At the HSE06 on r²SCAN+rVV10 geometries level, Zn/Ti co-doped zinc-blende AlN (25% Zn and 25% Ti, as fractions of cation sites) (relaxed lattice parameters and positions (zero stress), one Al24Zn12Ti12N48 SQS, no configurational averaging) (remark: not checked against measurements) shows an energy relative to the wurtzite phase of 47.0 meV per formula unit.
At the ωB97M-V//ωB97X-D3(BJ) level, the gas-phase dissociative ionization e⁻ + Ta(tBu)Cl4 → TaCl4⁺ + tBu + 2 e⁻ (remark: not checked against measurements) shows an Eth (thermochemical, 0 K) of 9.09 eV.
At the r2SCAN level, a Ga atom (bonded to 4 O; 2.91 Å from the defect) at an O vacancy (charge +2; the missing O was bonded to 2 In and 1 Ga; nearest metals In at 2.4 Å, In at 2.5 Å, Ga at 2.9 Å, Ga at 3.0 Å and Zn at 3.1 Å) in amorphous InGaZnO4 of low density (5.53 g/cm³) (remark: not checked against measurements; a learned potential made the glass; without the cell's charged background, about 0.2 eV higher per unit of positive charge; with the core hole its sign may differ) shows a Ga 1s binding energy shift without final-state effects, relative to the Ga average in the defect-free film of -0.02 eV and an initial-state Ga 1s core-level shift (CLS) from the same atom's binding energy in the pristine structure of 0.01 eV.
At the r²SCAN+rVV10//rev-vdW-DF2 level, the reaction AlHCl* → AlH* + Cl* on Ir(111) (remark: this method puts whole depositions too far uphill; a bond is so stretched that an adsorbate may be little more than its pieces) shows a ΔE of reaction with adsorbates at infinite separation of 1.17 eV.
According to rev-vdW-DF2, the reaction TaCp(CO)4* → Ta(cyclo[CCHCHCHCH])(CO)4* + H* on Al-terminated Al3Ta(110) has a C-H bond length in the transition state (breaking bond) of 1.40 Å, a ν‡ (magnitude of the imaginary frequency, fixed slab) of 1145 cm⁻¹, a net charge on the adsorbate at the saddle point (Bader partitioning) of -1.68 e and a zero-point energy contribution to the forward activation barrier of -0.19 eV.
According to rev-vdW-DF2//r²SCAN+rVV10, the reaction O-H* + O-Hf(C5H5)(NMe2)2* → (O)2Hf(C5H5)(NMe2)* + HNMe2 (later ligand exchange; following O-H* + HfCp(NMe2)3 → O-Hf(C5H5)(NMe2)2* + HNMe2; the grafted Hf is bonded to two O of the surface) on hydroxylated monoclinic ZrO2(-111), with 4.5 bridging OH per nm² (1.33 nm² cell) (remark: not checked against measurements) has a ΔE_rxn (separated products) of 0.31 eV, a reaction energy to the separated products at the best site found of 0.04 eV, a reaction energy with products still adsorbed of -0.07 eV and a desorption energy of the gaseous product of 0.37 eV.
At the HSE06 level, Zr_W+V_S defect complex in free-standing 2H-WS2 single layer (remark: such sites, shapes and spins missed their lab check) shows a dNN(Zr–S), q = +1 of 2.48 Å, a q_Bader(Zr), charge state +1 of 1.85 e, a dNN(Zr–S), q = 0 of 2.47 Å, a q_Bader(Zr), charge state 0 of 1.83 e, a total magnetic moment (spin only) in charge state -1 of 1 μB and a dNN(Zr–S), q = -1 of 2.49 Å.
At the r²SCAN ΔSCF on r²SCAN+rVV10 geometries level, an N atom (in C6H18N3Ti; bonded to 2 C and Ti; one of 2 alike) of the adsorbed product of the step Ti(NMe2)4 → Ti(NMe2)3* + NMe2* on p(2×1)-O/Mo(110) (0.5 ML, threefold hollow) (adsorbed at a surface density of 0.89 × 10¹⁴ per cm²) (remark: its lab check passed, but had no case like this; the product may have lower forms) shows a N 1s BE (vs. EF, one-point calibration to experiment) of 397.82 eV.
At the PBE0-D3(BJ)//ωB97X-D3(BJ) level, the gas-phase ion-pair formation e⁻ + Hnacnac → CH3NHC(CH2)CHC(CH3)NCH3⁺ (rearranged) + H⁻ + e⁻ (parent molecule: N,N'-dimethyl-2,4-pentanediimine (enamine)) (remark: not checked against measurements) shows an Eth (thermochemical, 0 K) of 9.70 eV.
According to HISS, a Si dangling bond with three C neighbors and an added H atom near the 4H-SiC(1-100)/SiO2 interface (0.4 Å deep in the 4H-SiC, measured from interface 2) (remark: one site in one model; shallow levels aren't counted; a lower structure may be missing; the defect moves or rebonds away from this site) has a stable charge state at the VBM of 4H-SiC of 1 e and a most stable charge state when EF lies at the CBM of 4H-SiC of 0.00 e.
At the r²SCAN on r²SCAN+rVV10 geometries level, an N atom (in C6H19N3OTa; bonded to 2 C and Ta; N-C 1.46 Å, N-Ta 1.98 Å; one of 2 alike) of the adsorbed product of the step O-Ta(NMe2)4* + H2O → O-Ta(NMe2)3(OH)* + HNMe2 (earlier: Ta(NMe2)5 binds at O-H and loses NMe2 as HNMe2) on hydroxylated α-cristobalite SiO2(101) (single silanols, 4.9 OH/nm²) (adsorbed at a surface density of 0.61 × 10¹⁴ per cm²) (remark: the product may have lower forms) shows a ground-state q_Bader(N) of -1.25 e, a final-state Bader charge of N, including the core-hole charge of -1.18 e, a Bader electrons gained by the adsorbate upon core-hole creation (overestimates the charge transfer) of 0.12 and a difference between the highest and lowest initial-state N 1s shifts of like atoms of 0.06 eV.
At the PBEsol (partly with r²SCAN force constants) + T-matrix and Boltzmann transport level, Ni replacing Mg in MgO [Fm-3m, No. 225] (charge q = 0, 2S = 2, n_def = 1×10²⁰ cm⁻³) (remark: the same calculation in r2SCAN missed its lab check; leaves out scattering by the defect's spin or reorientation) shows a mean phonon relaxation rate due to defect scattering at 2 THz of 0.26 ns⁻¹, a mean phonon relaxation rate due to defect scattering at 3 THz of 1.7 ns⁻¹, a mean phonon relaxation rate due to defect scattering at 4 THz of 8.5 ns⁻¹, a mean phonon relaxation rate due to defect scattering at 6 THz of 130 ns⁻¹, a mean phonon relaxation rate due to defect scattering at 8 THz of 41 ns⁻¹ and a mean phonon relaxation rate due to defect scattering at 12 THz of 40 ns⁻¹.
At the RPBE + harmonic transition-state theory on rescaled rev-vdW-DF2 geometries and vibrations level, outward diffusion of H at the Rh(111) surface (the most weakly bound atom of an adsorbed layer of 14.2 H atoms/nm² (8 per cell), with the others left on the surface, from its most stable site up to 2.15 Å deep to that on the surface, no tunneling) (remark: not checked against measurements) shows a rate constant at 200 °C expressed as log₁₀(k/s⁻¹) of 10.7, a rate constant at 300 °C expressed as log₁₀(k/s⁻¹) of 11.1 and a rate constant at 400 °C expressed as log₁₀(k/s⁻¹) of 11.3.
At the HSE06 + Boltzmann transport with a constant mean free path level, Na2Au [I4/mcm, No. 140] (at the r2SCAN equilibrium geometry) (remark: the same calculation in r2SCAN missed its lab check; so anisotropic that a polycrystal's value can lie far from the mean) shows a 1/(e·abs(mean RH)) at 295 K of 3.61 ×10²² cm⁻³ and a μH/λ at 295 K (mean free path λ in nm) of 1.12 cm2/V·s.
At the PBEsol on rescaled r²SCAN geometries level, a freestanding NW (wire axis ∥ [110], D = 0.44 nm) of RhSi [P213, No. 198] (Rh4Si4 per period, 8 atoms in total) (remark: this method missed its lab check on elements' work functions; partly reconstructed from the ideal cut) shows a workfunction ϕ of 4.27 eV.
At the r²SCAN+rVV10 level, ZrO2, tetragonal, S.G. P42/nmc, 6.25% of cation sites occupied by Ti (in-plane lattice fixed to the polar phase's (111) plane at -1% biaxial strain, most stable orientation of this phase, one Zr30Ti2O64 special quasirandom structure) (remark: not checked against measurements) shows a shortest pseudocubic lattice parameter of 5.063 Å, a bpc (apc ≤ bpc ≤ cpc) of 5.066 Å and a long-axis lattice parameter of the pseudocubic cell of 5.223 Å.
According to ωB97M(2) with measured sublimation enthalpies, the reaction Ru(tmm)(CO)3(g) + 2 N2H4(g) → Ru(s) + 4 HCN(g) + 3 CO(g) + 5 H2(g) (tmm: trimethylenemethane) (remark: the same calculation in ωB97M-V missed its lab check) has a change in enthalpy on reaction, ΔH, at 298 K of 4.66 eV.
According to r²SCAN+rVV10, one Kr atom in non-crystalline Si2N2O (remark: not checked against measurements; a learned potential made the glass; in some cells counted from a lower form of the glass) has an activation energy for diffusion, from the most stable site to the top of the easiest path through the glass (median of 5 cells) of 5.62 eV and a ZPE-corrected diffusion barrier (highest point on the lowest-barrier path through the glass, relative to the most stable site, median of 5 cells) of 5.63 eV.
At the HSE06 level, wurtzite ZnO doped with In (4.17% of cation sites), charge-compensated by cation vacancies (2.08% of cation sites) (fully relaxed, single Zn45In2O48 SQS, single domain) (remark: not checked against measurements) shows a piezoelectric coefficient e33 of 1.53 C/m², a piezoelectric coefficient e31 of -0.50 C/m², a piezoelectric coefficient e15 of -0.42 C/m² and a clamped-film piezoelectric coefficient e31,f of -1.32 C/m².
According to HISS + transition-state theory with a kT/h prefactor, oxygen vacancy near the a-SiO2/a-InGaZnO4 interface (0.8 Å into the amorphous InGaZnO4 from interface 1, total charge 0, reaction: among the atoms of the O vacancy + H2, a step that breaks Ga-H, In-O, In-O, In-Si and O-H and forms Ga-H, In-O, In-O and Si-H) (remark: one path at one site in one model; a more direct path may be much lower; not checked against measurements) has a decadic logarithm of the forward rate constant in 1/s, corrected for zero-point energy, at 125 °C of -5.9, a decadic logarithm of the forward rate constant in 1/s, corrected for zero-point energy, at 400 °C of 2.0, a zero-point-corrected log10 of the reverse reaction rate in s⁻¹ at 125 °C of -11.0 and a zero-point-corrected log10 of the reverse reaction rate in s⁻¹ at 400 °C of -1.0.
According to r²SCAN + transition-state theory with r²SCAN vibrations, Al3Zr [Pm-3m, No. 221] (0.2 at.% Zr-rich) (remark: this method missed its lab check on diffusion in compounds; a lower path may exist) has a -d ln D/d(1/kBT) at 300 °C, D being the net-transport (not tracer) diffusivity of Al of 1.40 eV, a log₁₀ of the Al diffusivity for net mass transport (not the tracer diffusivity) in cm²/s at 100 °C of -21.9, a log₁₀ of the Al diffusivity for net mass transport (not the tracer diffusivity) in cm²/s at 300 °C of -15.3, a log₁₀ of the Al diffusivity for net mass transport (not the tracer diffusivity) in cm²/s at 400 °C of -13.4, a diffusion prefactor D0 for net transport of aluminum, not tracer of 0.001 cm²/s and an activation volume describing the pressure dependence of the net-transport, non-tracer diffusivity of Al of 0.81 atomic volumes.
At the r²SCAN+rVV10 level, an Al interstitial in GaSb-I shows a Q_Bader(Al), q = +1 of 0.67 e.
At the HSE06 (partly with r²SCAN force constants) + T-matrix and Boltzmann transport level, P on Al's site in wurtzite AlN [P63mc] (charge -2, P relaxed off the site, no free-carrier scattering, 1e20 defects/cm³) (remark: the same calculation in r2SCAN missed its lab check on dopants that give free carriers; the defect's scattering is probably a little low) shows a mode-averaged phonon-defect scattering rate at 2 THz with only the interatomic force constants (IFCs) perturbed of 6.8 ns⁻¹, a mode-averaged phonon-defect scattering rate at 3 THz with only the interatomic force constants (IFCs) perturbed of 200 ns⁻¹, a mode-averaged phonon-defect scattering rate at 4 THz with only the interatomic force constants (IFCs) perturbed of 100 ns⁻¹, a mode-averaged phonon-defect scattering rate at 6 THz with only the interatomic force constants (IFCs) perturbed of 160 ns⁻¹, a mode-averaged phonon-defect scattering rate at 8 THz with only the interatomic force constants (IFCs) perturbed of 190 ns⁻¹ and a mode-averaged phonon-defect scattering rate at 12 THz with only the interatomic force constants (IFCs) perturbed of 170 ns⁻¹.
According to r²SCAN+rVV10, H2 adsorbed on a full inhibitor layer of acetic acid (bound by AcOH + OH* → C2H3O2* + H2O; 6.7 per nm²) on a-HfO2 with a surface OH coverage of 6.7 per nm² (cell footprint 1.19 nm²) (remark: this method missed its lab check on layers' densities and losses; one patch of a glass that a learned potential made) has an E_ads of the molecule (negative = bound) of -0.09 eV.
At the HSE06 + Boltzmann transport with a constant mean free path level, CaPdIn4 [Cmcm, No. 63] (relaxed using the r2SCAN functional, a the shortest axis and b the longest) (remark: the same calculation in r2SCAN missed its lab check) shows a 1/(e·abs(mean RH)) at 295 K of 3.28 ×10²² cm⁻³ and a μH/λ at 295 K (mean free path λ in nm) of 1.17 cm2/V·s.
At the r²SCAN+rVV10 level, the reaction Al* + pyridine(g) → Al(py)* (py = pyridine) at a top Al atom (originally bonded to 5 F) on α-AlF3(01-12) at its fivefold site (1.92 nm² cell) (remark: not checked against measurements) shows a ligand-uptake reaction energy of -2.26 eV.
According to ωB97M-V//PBE0-D3(BJ), the gas-phase reaction La(NEt2)3 → La(NHEt)(NEt2)2 + C2H4 (remark: not checked against measurements) has an enthalpy change of the reaction at 298 K of 81.8 kJ mol⁻¹, a ΔrG (298 K, 1 bar) of 29 kJ mol⁻¹, a ΔrG (500 K, 1 bar) of -8 kJ mol⁻¹ and a ΔrG (700 K, 1 bar) of -45 kJ mol⁻¹.
According to HSE06 on r²SCAN geometries, Hf-substituted InGaZnO4 (R3m, 25% of the Zn sublattice, 3.1×10²¹ cm⁻³) (non-SOC calculation, crystal with distinct Ga and Zn layers, ordered array of charge-neutral dopants, undoped lattice constants from r2SCAN) (remark: this method missed its lab check) has an electron optical mass parallel to c for the rigid-band host at equal carrier concentration of 1.05 mₑ and a free-carrier optical mass for light polarized perpendicular to c (rigid-band host, equal electron concentration) of 0.673 mₑ.
At the r²SCAN+rVV10 level, a germanium dangling bond back-bonded to three germanium atoms near the interface of GeO2 with Ge(001) (1.5 Å into the Ge from interface 2, total charge 0, reaction: Ge• + H2 → Ge-H + H) (remark: one path at one site in one model; the released atom ends up bonded, not free; not checked against measurements) shows an apparent reaction barrier measured from the isolated neutral dangling bond and gaseous H2 of 0.92 eV and a reaction energy from isolated reactants to isolated products of 1.54 eV.
According to ωB97M-V//ωB97X-D3(BJ), the gas-phase dissociative ionization e⁻ + Htriaz → (CH3)2CHNN + NHiPr⁺ (rearranged) + 2 e⁻ (parent molecule: 1,3-diisopropyltriazene) has an Eth (thermochemical, 0 K) of 6.74 eV.
At the ωB97M-V//ωB97X-D3(BJ) level, the gas-phase dissociative electron attachment e⁻ + InH3(NH3) → InH2(NH3) + H⁻ (remark: not checked against measurements) shows an Eth (thermochemical, 0 K) of 2.43 eV.
At the RPBE//rev-vdW-DF2 level, the reaction Al(CH3)2(Cp)* → Al(CH3)2* + (Cp)* on Al/Sc-terminated Al3Sc(111) shows a forward activation barrier from the adsorbed reactant of 0.14 eV and an ETS relative to the gas-phase reactant of 0.16 eV.